ωB97M-V//ωB97X-D3(BJ) predicts that the gas-phase dissociation ZrI → Zr + I (remark: not checked against measurements; includes a large, rough spin-orbit shift; a ground state's spin is unsure; an atom's spin-orbit lowering may be too small) has a BDE(0 K) of 3.12 eV.
r²SCAN-D4//ωB97X-D3(BJ) predicts that the gas-phase dissociation NiCl2(NMe3) → NiCl2 + NMe3 (remark: not checked against measurements) has a BDE(0 K) of 1.36 eV.
r²SCAN-D4//ωB97X-D3(BJ) predicts that SiHF2 → SiF2 + H (gas phase) (remark: not checked against measurements) has a BDE(0 K) of 1.99 eV.
B2GP-PLYP-D3(BJ)//ωB97X-D3(BJ) gives CHFI → CHI + F (gas phase) (remark: not checked against measurements; a ground state's spin is unsure) a BDE(0 K) of 4.85 eV.
B2GP-PLYP-D3(BJ)//ωB97X-D3(BJ) predicts that the gas-phase dissociation Se(SiMe3) → Se + SiMe3 (remark: not checked against measurements) has a BDE(0 K) of 3.42 eV.
ωB97M-V//ωB97X-D3(BJ) gives SiHBr2I → SiHBrI + Br (gas phase) (remark: not checked against measurements) a BDE(0 K) of 3.80 eV.
B2GP-PLYP-D3(BJ)//ωB97X-D3(BJ) predicts that the reaction Ru(C2H4)(CO)2(g) → Ru(CO)2(g) + C2H4(g) (remark: not checked against measurements) has a BDE(0 K) of 1.65 eV.
ωB97M-V//ωB97X-D3(BJ) predicts that the gas-phase dissociation SiF3(Me-amd) → SiF3 + Me-amd (Me-amd: N,N'-dimethylacetamidinato) (remark: not checked against measurements) has a BDE(0 K) of 4.79 eV.
CCSD(T)//ωB97X-D3(BJ) gives NO → N + O (gas phase) (remark: not checked against measurements) a BDE(0 K) of 6.35 eV.
ωB97M-V//ωB97X-D3(BJ) gives Se(SiH3)Cl → Se(SiH3) + Cl (gas phase) (remark: not checked against measurements) a BDE(0 K) of 2.53 eV.
PBE0-D3(BJ)//ωB97X-D3(BJ) gives the gas-phase dissociation PtCl(CO)2 → Pt(CO)2 + Cl (remark: not checked against measurements) a BDE(0 K) of 2.16 eV.
CCSD(T)//ωB97X-D3(BJ) predicts that C2F5I → CF2ICF2 + F (gas phase) (parent molecule: pentafluoroiodoethane) (remark: not checked against measurements) has a BDE(0 K) of 5.25 eV.